Calculated properties

r2SCAN gives a neutral V_N center in Hf2TiCN2 (I4/mmm, #139) (30-atom host supercell) an average DOS within approximately ±0.4 eV of the Fermi level of 0.272 states/eV per atom. PBEsol gives an In_Cr center in tungsten molybdenum chromium nitride (WMo2CrN4) (P-3m1, #164) (substitution level 1/4) an average DOS within approximately ±0.4 eV of the Fermi level of 0.455 states/eV per atom. r2SCAN gives a La_Sr center in strontium copper oxide (SrCu2O3) (Pmmn, #59) (substitution level 1/8) an average DOS within approximately ±0.4 eV of the Fermi level of 0.307 states/eV per atom. LDA gives Sn2PbSi5 (Cm) an average DOS within approximately ±0.4 eV of the Fermi level of 0.104 states/eV per atom. PBE predicts that a neutral C vacancy in rock-salt TaC (Fm-3m) (32-atom cell) has an average DOS within approximately ±0.4 eV of the Fermi level of 0.320 states/eV per atom. PBE+D3(BJ) predicts that a neutral O_i center in niobium tungsten molybdenum sulfide (NbW2MoS8) (Pmm2, #25) (24-atom host supercell) (remark: doubtful) has an average DOS within approximately ±0.4 eV of the Fermi level of 0.268 states/eV per atom. r2SCAN+D3(BJ) predicts that a P_S center in 1T-TaS2 (substitution level 1/18) has an average DOS within approximately ±0.4 eV of the Fermi level of 0.425 states/eV per atom. r2SCAN predicts that a Ge_Si center in tetragonal WSi2 (I4/mmm, #139) (substitution level 1/18) has an average DOS within approximately ±0.4 eV of the Fermi level of 0.108 states/eV per atom.